First-principles data

With DFT-r2SCAN, we obtain for the Cu-Au-Zn compound CuAuZn<sub>3</sub> (space group Cmcm) a formation enthalpy of -0.13 eV per atom.